First-principles data

gas-phase reaction NHNH → H2 + N2 / optB88-vdW//PBE0-D3(BJ) (remark: not checked against measurements) / reaction enthalpy at 298 K: -184.2 kJ/mol
gas-phase reaction Si(CH3)3(N(CH3)2) + B(OH)(OSiH3)2 → Si(CH3)3(OB(OSiH3)2) + HN(CH3)2, second reactant: a molecular model of boron's hydroxyl; surface modeled: silica / ωB97M-V//ωB97X-D3(BJ) (remark: not checked against measurements) / reaction enthalpy at 298 K: -60.1 kJ/mol / Gibbs energy of reaction at 100 °C and 1 bar: -55.4 kJ/mol / Gibbs energy of reaction at 200 °C and 1 bar: -53.5 kJ/mol / Gibbs energy of reaction at 300 °C and 1 bar: -51.5 kJ/mol / Gibbs energy of reaction at 400 °C and 1 bar: -49.4 kJ/mol
gas-phase oxidative addition IrCp + SiH2Cl2 → Ir(SiH2Cl)CpCl / PBE0-D3(BJ)//ωB97X-D3(BJ) (remark: the same calculation in ωB97M-V missed its lab check on transition metals' reaction enthalpies; strong spin-orbit coupling is left out) / reaction enthalpy at 298 K: -319.0 kJ/mol
gas-phase reaction SiCl(CH3)3 → SiCl(CH3)2 + CH3 / r2SCAN+rVV10//PBE0-D3(BJ) (remark: not checked against measurements) / reaction enthalpy at 298 K: 360.0 kJ/mol
the gas-phase reaction WOBr → WBr + O / rev-vdW-DF2//PBE0-D3(BJ) (remark: not checked against measurements) / reaction enthalpy at 298 K: 781.9 kJ/mol
the gas-phase reaction CH3C(CH2)NCH2 → CH3CCH + CH2NH / PBE0-D3(BJ) (remark: not checked against measurements) / reaction enthalpy at 298 K: 165.7 kJ/mol / reaction entropy at 298 K and 1 bar: 158 J/(mol K)
gas-phase ligand exchange MoCp(CO)2(NO) + AlCl3 → MoCl(CO)2(NO) + AlCpCl2 / CCSD(T)//ωB97X-D3(BJ) (remark: not checked against measurements) / reaction enthalpy at 298 K: 179.0 kJ/mol
vapor-phase ligand metathesis of Zn(C<sub>2</sub>H<sub>5</sub>)<sub>2</sub> with Si<sub>2</sub>H<sub>6</sub> giving ZnH(C<sub>2</sub>H<sub>5</sub>) and CH<sub>3</sub>CH<sub>2</sub>SiH<sub>2</sub>SiH<sub>3</sub> / PW6B95-D3(BJ)//ωB97X-D3(BJ) (remark: not checked against measurements) / reaction enthalpy at 298 K: -20.9 kJ/mol
the gas-phase reaction Ir(EtCp)(CO)2 + H2 → IrH(CO)2 + EtCpH / CCSD(T)//PBE0-D3(BJ) (remark: not checked against measurements) / reaction enthalpy at 298 K: 212.0 kJ/mol
gas-phase reaction Mo(PhEt)2 → Mo(PhEt) + PhEt, PhEt: ethylbenzene / r2SCAN-D4//PBE0-D3(BJ) (remark: not checked against measurements) / reaction enthalpy at 298 K: 355.3 kJ/mol
vapor-phase ligand metathesis of MoF<sub>6</sub> with TiCl<sub>4</sub> giving MoClF<sub>5</sub> and TiCl<sub>3</sub>F / ωB97M-V//ωB97X-D3(BJ) (remark: not checked against measurements) / reaction enthalpy at 298 K: 7.0 kJ/mol / Gibbs energy of reaction at 100 °C and 1 bar: -2.9 kJ/mol / Gibbs energy of reaction at 200 °C and 1 bar: -5.6 kJ/mol / Gibbs energy of reaction at 300 °C and 1 bar: -8.4 kJ/mol / Gibbs energy of reaction at 400 °C and 1 bar: -11.1 kJ/mol
gas-phase reaction AlI3 + H2S → AlI2(SH) + HI / CCSD(T)//PBE0-D3(BJ) (remark: not checked against measurements) / reaction enthalpy at 298 K: 32.2 kJ/mol
gas-phase reaction P(NHMe)3 → PH(NHMe)2 + HN=CH2 / ωB97M(2)//PBE0-D3(BJ) (remark: not checked against measurements) / reaction enthalpy at 298 K: 129.9 kJ/mol
the gas-phase reaction cyclo[CH(CH2CH3)CH2CH2CH2CH2] → cyclo[C(CH2CH3)CH2CH2CH2CH] + H2 / r2SCAN+rVV10//PBE0-D3(BJ) (remark: not checked against measurements) / reaction enthalpy at 298 K: 104.8 kJ/mol
gas-phase reaction Al(CH3CH(CH3)O)(CH3)2 + Si(OH)(CH3)(OSiH3)2 → Al(OSi(CH3)(OSiH3)2)(CH3)2 + CH3CH(CH3)OH, second reactant: a molecular model of a silanol beside a methyl; surface modeled: a low-k organosilicate / PW6B95-D3(BJ)//ωB97X-D3(BJ) (remark: not checked against measurements; the pair has a much lower bound form, so the molecule may stay on the site instead; the new group bends back onto the metal, which a surface may not allow) / reaction enthalpy at 298 K: -39.2 kJ/mol
the gas-phase reaction Cl2 → 2 Cl / r2SCAN+rVV10//PBE0-D3(BJ) (remark: not checked against measurements) / reaction enthalpy at 298 K: 245.2 kJ/mol
the gas-phase reaction SiCl3N(CH3)2 → CH3NCH2 + SiHCl3 / CCSD(T)//PBE0-D3(BJ) (remark: not checked against measurements) / reaction enthalpy at 298 K: 164.2 kJ/mol
gas-phase reaction SnH3(OEt) → SnH3(OH) + C2H4 / r2SCAN-D4//PBE0-D3(BJ) (remark: not checked against measurements) / reaction enthalpy at 298 K: 61.4 kJ/mol
gas-phase reaction AlHF2 → AlHF + F / RPBE//PBE0-D3(BJ) (remark: not checked against measurements) / reaction enthalpy at 298 K: 623.4 kJ/mol
the gas-phase reaction SiH3Cl → SiH2 + HCl / r2SCAN+rVV10//PBE0-D3(BJ) (remark: not checked against measurements) / reaction enthalpy at 298 K: 334.9 kJ/mol
gas-phase reaction SiH3F → SiH2 + HF / CCSD(T)//PBE0-D3(BJ) / reaction enthalpy at 298 K: 348.1 kJ/mol
gas-phase reaction SnEt4 + NH3 → SnEt3(NH2) + C2H6 / PBE0-D3(BJ) (remark: not checked against measurements) / reaction enthalpy at 298 K: -21.3 kJ/mol / reaction entropy at 298 K and 1 bar: 21 J/(mol K)
the gas-phase reaction SiH2Cl2 → SiCl2 + H2 / PBE0-D3(BJ) / reaction enthalpy at 298 K: 154.7 kJ/mol / reaction entropy at 298 K and 1 bar: 125 J/(mol K)
the gas-phase reaction In(dmap)3 + H2O → In(OH)(dmap)2 + Hdmap, dmap: 1-dimethylamino-2-propoxo / ωB97M-V//PBE0-D3(BJ) (remark: not checked against measurements) / reaction enthalpy at 298 K: 20.3 kJ/mol / Gibbs energy of reaction at 298 K and 1 bar: -1 kJ/mol / Gibbs energy of reaction at 500 K and 1 bar: -16 kJ/mol / Gibbs energy of reaction at 700 K and 1 bar: -31 kJ/mol
vapor-phase ligand metathesis of Si(OCH<sub>3</sub>)<sub>4</sub> with BH<sub>3</sub> giving SiH(OCH<sub>3</sub>)<sub>3</sub> and BH<sub>2</sub>OCH<sub>3</sub> / CCSD(T)//ωB97X-D3(BJ) (remark: not checked against measurements) / reaction enthalpy at 298 K: -30.5 kJ/mol
the gas-phase reaction Si(CH3)3(N(C(CH3)(NCH(CH3)2))(CH(CH3)2)) → Si(CH3)3(N(C(CH3)(NCHCH3))(CH(CH3)2)) + CH3 / PBE0-D3(BJ) (remark: not checked against measurements) / reaction enthalpy at 298 K: 294.3 kJ/mol / reaction entropy at 298 K and 1 bar: 193 J/(mol K)
gas-phase reaction GeEt4 + NH3 → GeEt3(NH2) + C2H6 / ωB97M-V//PBE0-D3(BJ) (remark: not checked against measurements) / reaction enthalpy at 298 K: -23.5 kJ/mol / Gibbs energy of reaction at 298 K and 1 bar: -30 kJ/mol / Gibbs energy of reaction at 500 K and 1 bar: -36 kJ/mol / Gibbs energy of reaction at 700 K and 1 bar: -42 kJ/mol
reaction of Pt(CH<sub>2</sub>CHCH<sub>2</sub>)<sub>2</sub> with HCOOH to form Pt(CH<sub>2</sub>CHCH<sub>2</sub>)(HCOO) and CH<sub>3</sub>CHCH<sub>2</sub> in the gas phase / PBE0-D3(BJ)//ωB97X-D3(BJ) (remark: the same calculation in ωB97M-V missed its lab check on transition metals' reaction enthalpies) / reaction enthalpy at 298 K: 4.5 kJ/mol
gas-phase reaction Rh2Cl2(PF3)4 → Rh2Cl2(PF3)3 + PF3 / optB88-vdW//PBE0-D3(BJ) (remark: not checked against measurements) / reaction enthalpy at 298 K: 194.9 kJ/mol
gas-phase reaction Al(N(CH3)2)2Br → Al(N(CH3)2)(CH3N)Br + CH3 / CCSD(T)//PBE0-D3(BJ) (remark: not checked against measurements) / reaction enthalpy at 298 K: 364.6 kJ/mol
gas-phase reaction InCp + NH3 → In(NH2) + CpH / r2SCAN-D4//PBE0-D3(BJ) (remark: not checked against measurements) / reaction enthalpy at 298 K: 120.4 kJ/mol
gas-phase reaction Al(C2H5)2(acac) → Al(CH3C(O)CHC(CH2)O)(C2H5) + C2H6, acac: acetylacetonate / ωB97M(2)//PBE0-D3(BJ) (remark: not checked against measurements) / reaction enthalpy at 298 K: 90.4 kJ/mol